crystal; space group; system; measured; theory; remark; result
L11 CuPt; -; -; -; DFT (PBE); -; average volume per atom 13.9 Å^3/atom
CoSr₂LiN₂; No. 136; point defect Ca_Li, 1 in 4; -; DFT (PBE); doubtful: the moment doesn't fit the electron count, so bands are partly filled on this k-mesh; "theoretical largest spacing between adjacent energy levels near the Fermi level 0.462 eV; theoretical HOMO-LUMO gap 0.000 eV"
Bi₂Te₂S; No. 166; 2D form, 2 layers; -; DFT-LDA; -; electron affinity (EA) 4.84 eV
γ-AlTi(1 1 0) surface; No. 123; 10.0 Å film; -; DFT-LDA; -; work function φ 4.17 eV
BeGeAsP; No. 6; -; -; optB88-vdW; -; D(E) averaged from about 0.4 eV below to about 0.4 eV above EF 0.065 states/eV per atom
wolframite-type TaScO₄(0 1 0) surface; -; 11.3 Å film; -; B3LYP; -; theoretical minimum direct band gap 5.964 eV
CuAl2-type FeGe₂(1 0 1) surface; -; 5.6 Å film; -; DFT (PBE); not the ground state; "D(E) averaged from about 0.2 eV below to about 0.2 eV above EF 0.666 states/eV per atom; electron spin polarization in an energy window around EF -29.45 %; largest atomic spin magnetic moment 1.759 μB"
TaC; F-43m; (110) surface, 13.6 Å film; TaC (Fm-3m): work function 3.8 eV; r2SCAN+rVV10; -; work function φ 4.16 eV
SnMg₂SiN₄; No. 82; point defect S_N, 1 in 20; -; BLYP; doubtful: it includes the strain energy of another functional's geometry; substitutional energy 1.92 eV
W₃GeSi₅; No. 42; -; -; DFT (PBEsol); -; "unit-cell parameter a 4.555 Å; b 13.66 Å; unit-cell parameter c 7.875 Å; density 10.36 g/cc; average nearest-neighbour interatomic distance 2.592 Å; min. internuclear distance 2.578 Å"
W₃Ag; No. 225; -; -; SevenNet-0 (machine-learned potential); -; average volume per atom 16.5 Å^3/atom
WC-type NbN; No. 187; neutral point defect V_Nb, 36-atom cell; -; DFT (PBE); -; D(E) averaged from about 0.4 eV below to about 0.4 eV above EF 0.215 states/eV per atom
Li2TaNbO6; R-3; (11-20) surface, 7.7 Å film; -; DFT (PBE); -; ionization potential 7.05 eV
Cd₂STe(112̄0) surface; No. 156; 8.6 Å film; -; DFT (PBEsol); -; electron affinity (EA) 3.98 eV
CaCuAlSb2; P3m1; -; -; MACE-MPA-0 (machine-learned potential); -; C44 13.03 GPa
Ga4Se3S; P3m1; -; -; r2SCAN+D3(BJ); -; "unit-cell parameter a 3.710 Å; unit-cell parameter c 15.92 Å"